Formula & Symmetry & Case & Theory & Remark & Result \\
\hline
gas-phase electron–TiF$_2$Cl collision process yielding the TiF$_2$⁺ fragment ion, a neutral Cl atom and 2 free electrons & - & - & PBE0-D3(BJ)//ωB97X-D3(BJ) & not checked against measurements & reaction threshold energy from thermochemistry at 0 K 12.65 eV \\
reaction Ru(CH3NC(CH3)NCH2)(Me-amd)(CO)2* → Ru(Me-amd)(CO)2* + CH3NC(CH3)NCH2* on Ru(10-11) & - & Me-amd: N,N'-dimethylacetamidinate & rev-vdW-DF2 & this method puts whole depositions too far uphill & reaction energy E$_{rxn}$, non-interacting separate adsorbates -0.95 eV \\
N_O in amorphous In-Ga-Zn-O (In:Ga:Zn = 5:1:6) & - & original O-site coordination: 1 Ga + 2 In at 1.84, 2.06 and 2.16 Å, respectively & HSE06 (relaxed in HSE06) & a learned potential made the glass; not checked against measurements, and a related check on crystals missed; one site in one model & (0/+) level's depth below the conduction band minimum 1.11 eV; (-/0) level's depth below the conduction band minimum 0.72 eV; (-/+) level relative to the valence band maximum 1.37 eV; (0/+) level relative to the valence band maximum 1.17 eV; (-/0) level relative to the valence band maximum 1.56 eV \\
the gas-phase dissociation VI2⁺ → VI⁺ + I & - & - & ωB97M-V//ωB97X-D3(BJ) & not checked against measurements; includes a large, rough spin-orbit shift & reaction energy for dissociation at 0 K 1.69 eV \\
β-Si$_3$N$_4$(0001) terminated with 6.0 NH$_2$/nm² and 6.0 NH/nm² & - & 1.50 nm^2 surface supercell & HSE06//r2SCAN+rVV10 & - & E$_v$ of the slab relative to E$_{vac}$ -4.84 eV; LUMO level of the slab relative to vacuum -0.63 eV \\
the gas-phase dissociation Ru(CO)(PMe3)⁺ → Ru(CO)⁺ + PMe3 & - & - & ωB97M-V//ωB97X-D3(BJ) & not checked against measurements; far from the other functionals & reaction energy for dissociation at 0 K 3.27 eV \\
the aqueous cleavage of the Ge-H bond of GeH(GeH3)2-H (a cluster model of germanium) by H2F3⁻ & - & 3 further explicit waters, etchant at 1 mol/L, direct path with no adduct & ωB97M-V/C-PCM//B3LYP-D4 & this method missed its lab check & G(reactant complex) − G(separated reactants) at 25 °C 41.9 kJ/mol; ΔG‡ vs. separated reactants (Ge–F formation, Ge–H cleavage, H transfer, 25 °C) 142.8 kJ/mol; ΔG$_{PC}$ relative to isolated reactants (T = 25 °C) 22.6 kJ/mol \\
electron-impact ion-pair formation from gas-phase TaCl$_3$Br$_2$ giving TaCl$_3$Br⁺ and Br⁻ & - & - & PBE0-D3(BJ)//ωB97X-D3(BJ) & not checked against measurements & reaction threshold energy from thermochemistry at 0 K 6.76 eV \\
freestanding (001)-oriented HfO$_2$ thin film 6 cation layers thick, cut from the ferroelectric orthorhombic Pca2_1 phase & - & polar axis: c, cell area: 26 Å², H$_2$O uptake: 1 per face per cell, face labels: as-cut polarization & one-shot HSE06 on r2SCAN+rVV10 orbitals and geometries & not checked against measurements; the film left that phase as it relaxed, and what it became depends on the search & slab energy in excess of the bulk crystal and free H$_2$O at 0 K, divided by the total area of both surfaces 0.685 J/m²; ΔE vs. bulk m-phase (P21/c) and free H$_2$O at 0 K 258.6 meV per cation \\
AlCl_ads + H_ads → Al_ads + HCl_ads on the (321) surface of molybdenum & - & - & harmonic transition-state theory on r2SCAN+rVV10//rev-vdW-DF2 & the same calculation in rev-vdW-DF2 missed its lab check on barriers; no saddle, and the path may rise further & log10 of the forward rate constant in s⁻¹ at 200 °C, per site at unit coverages -13.0; log10 of the forward rate constant in s⁻¹ at 300 °C, per site at unit coverages -8.2; log10 of the forward rate constant in s⁻¹ at 400 °C, per site at unit coverages -4.8 \\
the 180° domain wall on (10-10) in R3c LiTaO3 & - & the X wall, at -3% biaxial strain across the polar axis & r2SCAN+rVV10 & - & average length of the bonds formed by Li within a ferroelectric domain 2.080 Å; average length of the bonds formed by Ta within a ferroelectric domain 1.982 Å; mean bond length of Li at the wall 2.094 Å; mean bond length of Ta at the wall 1.975 Å; mean Li bond length at the transition state for domain-wall motion 2.078 Å; mean Ta bond length at the transition state for domain-wall motion 1.974 Å \\
CH$_2$CCH adsorbed on Si-terminated PtSi(011) (axes b < a < c) & - & - & rev-vdW-DF2 & - & nearest surface Si distance from adsorbate C 1.86 Å; nearest surface Pt distance from adsorbate C 2.33 Å; longest carbon-hydrogen bond length in the adsorbate 1.10 Å; d$_{max}$(C-C) within the adsorbate 1.49 Å \\
germanium on the indium site near the interface of a-HfO$_2$ on a-In$_2$O$_3$ & - & 3.1 Å from interface 1 on the amorphous In$_2$O$_3$ side & r²SCAN & one site in one model; a metastable level in HSE06; the glass itself may hold the carrier; includes a wider rearrangement of the stack; the same calculation in HSE06 missed its lab check & thermodynamic transition level ε(+3/+2) relative to the valence band maximum of amorphous In$_2$O$_3$ 1.03 eV; thermodynamic transition level ε(+2/+1) relative to the valence band maximum of amorphous In$_2$O$_3$ 0.20 eV \\
TiO$_2$/SiO$_2$ superlattice (rutile phase, (100) stacking) & - & P2/m phase, 5/1 cation-layer periodicity, no external stress & HSE06 on r2SCAN+rVV10 geometries & not checked against measurements & calculated E$_g$ 3.22 eV \\
bare Pt(111) & - & reaction BuPO3H2 → O2P(OH)Bu* + H* (by O-H scission; BuPO3H2 = butylphosphonic acid), 1.07 nm² cell, gas at 10 Pa & transition-state theory on r2SCAN+rVV10 & this method missed its lab check on sticking probabilities; its electronic state is in doubt & Arrhenius activation energy of the surface reaction starting from the adsorbed state at 250 °C 0.55 eV; log10 of the frequency factor for reaction of the adsorbed molecule in s⁻¹ at 250 °C 12.8; base-10 logarithm of the unimolecular rate constant from the adsorbed state in s⁻¹ at 250 °C 7.4; log10 of the backward rate constant (s⁻¹) at 250 °C 7.8; base-10 logarithm of the reactive sticking coefficient, 250 °C 0.0 \\
dissociation of adsorbed CHNH into CNH* and H* on Si-terminated NbSi$_2$(10$\bar{1}$2) & - & - & optB88-vdW//rev-vdW-DF2 & the same calculation in rev-vdW-DF2 missed its lab check & transition-state energy relative to the adsorbed reactant 1.11 eV \\
4-layer stack of BN in Ab Bc Ab Bc stacking & - & site order bottom to top, uppercase = anion, E$_{ext}$ = D/ε0 along +z (up), fixed ions & r2SCAN+rVV10 & not checked against measurements & out-of-plane electronic sheet polarizability divided by ε_0 (slope of the potential step as a function of field) 8.22 Å \\
fcc aluminum & - & $\mathrm{Nb_{Al}}$ defect & r²SCAN & the same calculation in PBEsol missed its lab check & defect relaxation volume 2.3 Å3; formation energy sensitivity to equibiaxial tensile strain in the (111) plane, ∂E$_{form}$/∂ε -16 meV/%; strain coefficient of the formation energy for uniaxial stress along [100], tension positive -4 meV/% \\
gaseous GeCl3(acac) & - & name: (acetylacetonato)trichlorogermane & B2GP-PLYP-D3(BJ)//ωB97X-D3(BJ) & not checked against measurements & VIE 9.76 eV; AIE (cation rearranges) 9.01 eV; vertical electron affinity (VEA) 0.79 eV; AEA 1.38 eV; vertical detachment energy of the anion 1.84 eV \\
4H-silicon carbide & - & $\mathrm{V_{C}}$ defect, 4H polytype, charge -1, spin 1/2, on the quasi-cubic site of C, about Cs symmetry, nucleus: C with 4 Si at 1.86 to 1.89 Å, 1.88 Å from the atom with the most spin, mean of 2 alike & r2SCAN on HSE06 geometries & in a test radical the isotropic part was over 25% off the all-electron value & carbon-13 contact hyperfine coupling 6.76 MHz; dipolar ¹³C hyperfine coupling constant T (A∥ = a$_{iso}$ + 2T) 1.72 MHz \\
(CH$_3$)$_3$CN(a) → CH$_3$C(CH$_2$)(CH$_3$)N(a) + H(a) on the Si-terminated (112) face of the tetragonal polymorph of WSi$_2$ & - & - & harmonic transition-state theory on r2SCAN+rVV10//rev-vdW-DF2 & the same calculation in rev-vdW-DF2 missed its lab check on barriers & log10(k$_f$/s⁻¹) at 200 °C -1.8; log10(k$_f$/s⁻¹) at 300 °C 0.8; log10(k$_f$/s⁻¹) at 400 °C 2.7; base-10 logarithm of the per-site reverse rate constant in s⁻¹ at 300 °C and unit coverages -5.3 \\
AsH3 adsorbed on TiN(111), with a full layer of O in the places of the next N, and H on one O in three & - & coverage 1.08 per nm², intact & rev-vdW-DF2 & not checked against measurements; an idealized termination & energy of adsorption, negative when adsorption is favorable -0.31 eV \\
SnMo$_6$S$_8$ Chevrel phase & - & r2SCAN-relaxed structure & HSE06 + Boltzmann transport with a constant mean free path & the same calculation in r2SCAN missed its lab check; the mean Hall coefficient's sign depends on the scattering that is assumed & ordinary R$_H$ (B ∥ a, B → 0, 295 K) 5.08 ×10⁻¹⁰ m³/C; ordinary Hall resistivity per unit field ρ$_H$/B at 295 K for weak B along c (negative for electron-like conduction) 5.56 ×10⁻¹⁰ m³/C; ordinary Hall effect (OHE) coefficient averaged over orientations at 295 K (weak field, negative for electrons) 5.24 ×10⁻¹⁰ m³/C \\
wurtzite zinc oxide & P6$_3$mc & silver interstitial migration, path: the lowest for long-range travel within one plane, charge +1 & HSE & not checked against measurements & E$_m$ 0.40 eV \\